Calculated properties

Crystal; Case; Theory; Remark; Result
bilayer van der Waals heterostructure of SnS2 on GaS with parallel AbbA CaB stacking; site letters run upward, cations lowercase and anions uppercase, layers constrained to equal in-plane lattice constants; optB86b-vdW; not checked against measurements; "VBM relative to the vacuum level above -6.272 eV; E_CBM − E_vac (top side) -5.369 eV"
MoS2–WS2–MoS2 trilayer slab with atomic planes in the sequence AbA BcB AbA; site letters run upward, cations lowercase and anions uppercase, layers constrained to equal in-plane lattice constants; rev-vdW-DF2; not checked against measurements; "VBM relative to the vacuum level above -5.463 eV; E_CBM − E_vac (top side) -4.420 eV"
a bilayer of WSSe (S-W-Se from the bottom) in AbA CaC stacking; sites lettered from the bottom, anions in capitals; rev-vdW-DF2; not checked against measurements; "VBM relative to the vacuum level above -4.540 eV; E_CBM − E_vac (top side) -3.545 eV"
bilayer van der Waals heterostructure of CdBr2 on InSe with parallel AbbA BcA stacking; site letters run upward, cations lowercase and anions uppercase, layers constrained to equal in-plane lattice constants; rev-vdW-DF2; not checked against measurements; "VBM relative to the vacuum level above -6.095 eV; E_CBM − E_vac (top side) -4.668 eV"
an SnS-type monolayer of GeS; at +2% biaxial strain, relaxed from a polar start; PBEsol with spin-orbit coupling; not checked against measurements; "valence band maximum relative to the vacuum above (at 0.75 of the way from Γ to X) -4.907 eV; CB edge position (0.80 of the way from the zone centre to Y) vs. top vacuum level -3.368 eV"
AbA BcB-stacked MoSe2 bilayer at 0° twist; vertical pressure P_z = 1 GPa, site labels in bottom-up order, uppercase anions; rev-vdW-DF2 with spin-orbit coupling; not checked against measurements; "absolute Γ-point VBM position (referenced to the vacuum above) -5.281 eV; contribution of layer 1 from the bottom to the valence band maximum 47 %; contribution of layer 2 from the bottom to the valence band maximum 53 %; CB edge position (0.56 of the way from the zone centre to K) vs. top vacuum level -4.217 eV; proportion of the conduction-band-edge state localised in layer 1 from the bottom 60 %; proportion of the conduction-band-edge state localised in layer 2 from the bottom 40 %"
a stack of MoSe2, WSe2 and WSe2 (bottom to top) in AbA CaC AcA stacking; sites lettered from the bottom, anions in capitals, strained to a common lattice; rev-vdW-DF2; not checked against measurements; "VBM relative to the vacuum level above -5.141 eV; E_CBM − E_vac (top side) -4.044 eV"
a bilayer of H-WSTe (Te-W-S from the bottom) on WSe2 in AbA BaB stacking; sites lettered from the bottom, anions in capitals, strained to a common lattice; rev-vdW-DF2 with spin-orbit coupling; not checked against measurements; "VBM relative to the vacuum level above (at 0.06 of the way from Γ to K) -5.938 eV; contribution of layer 1 from the bottom to the valence band maximum 3 %; contribution of layer 2 from the bottom to the valence band maximum 97 %; CB edge position (0.56 of the way from the zone centre to K) vs. top vacuum level -5.177 eV; proportion of the conduction-band-edge state localised in layer 1 from the bottom 81 %; proportion of the conduction-band-edge state localised in layer 2 from the bottom 19 %"
4-layer WS2 slab with the stacking sequence AbA/BaB/AcA/CaC; bottom-up stacking notation, uppercase anions; r2SCAN+rVV10; not checked against measurements; "absolute Γ-point VBM position (referenced to the vacuum above) -5.377 eV; contribution of layer 1 from the bottom to the valence band maximum 7 %; contribution of layer 2 from the bottom to the valence band maximum 34 %; contribution of layer 3 from the bottom to the valence band maximum 46 %; contribution of layer 4 from the bottom to the valence band maximum 14 %; CB edge position (0.53 of the way from the zone centre to K) vs. top vacuum level -4.093 eV"
5-layer stack of WSe2 in AbA BcB CbC BaB AbA stacking; bottom-up stacking notation, uppercase anions; rev-vdW-DF2; not checked against measurements; "VBM relative to the vacuum level above -5.122 eV; E_CBM − E_vac (top side) -4.087 eV"
bilayer of GaSe-type In2SSe (S-In-In-Se from the bottom) on InSe in AbbA CaaC stacking; site letters run upward, cations lowercase and anions uppercase, layers constrained to equal in-plane lattice constants; HSE06 on r2SCAN+rVV10 geometries; not checked against measurements; "VBM relative to the vacuum level above (at 0.15 of the way from Γ to K) -6.182 eV; contribution of layer 1 from the bottom to the valence band maximum 58 %; contribution of layer 2 from the bottom to the valence band maximum 42 %; Γ-point CB edge position vs. top vacuum level -4.251 eV; proportion of the conduction-band-edge state localised in layer 1 from the bottom 25 %; proportion of the conduction-band-edge state localised in layer 2 from the bottom 75 %"
5-layer stack of MoS2 in AbA BcB CaC AbA CaC stacking; bottom-up stacking notation, uppercase anions; rev-vdW-DF2; not checked against measurements; "VBM relative to the vacuum level above -5.514 eV; E_CBM − E_vac (top side) -4.602 eV"
two-dimensional GeSe monolayer with the SnS-type lattice; under +1% biaxial strain, relaxed from a polar initial structure; DFT (LDA); not checked against measurements; "VBM relative to the vacuum level above -4.595 eV; E_CBM − E_vac (top side) -3.667 eV"
a bilayer of MoSSe (S-Mo-Se from the bottom) on WSe2 in AbA BaB stacking; sites lettered from the bottom, anions in capitals, strained to a common lattice; optB86b-vdW; not checked against measurements; "VBM relative to the vacuum level above -4.628 eV; E_CBM − E_vac (top side) -3.956 eV"
a 5-layer stack of BN in Ab Bc Cb Ac Ca stacking; sites lettered from the bottom, anions in capitals; HSE06 on r2SCAN+rVV10 geometries; not checked against measurements; "VBM relative to the vacuum level above (at 0.95 of the way from Γ to K) -6.625 eV; contribution of layer 1 from the bottom to the valence band maximum 0.00 %; contribution of layer 2 from the bottom to the valence band maximum 0.00 %; contribution of layer 3 from the bottom to the valence band maximum 1 %; contribution of layer 4 from the bottom to the valence band maximum 38 %; contribution of layer 5 from the bottom to the valence band maximum 61 %"
two-dimensional SnTe monolayer with the SnS-type lattice; +4% strain in the AC direction, ZZ lattice constant fixed, relaxed from a polar geometry; r2SCAN+rVV10; not checked against measurements; "valence band maximum relative to the vacuum above (at 0.80 of the way from Γ to X) -4.407 eV; CB edge position (0.80 of the way from the zone centre to Y) vs. top vacuum level -3.324 eV"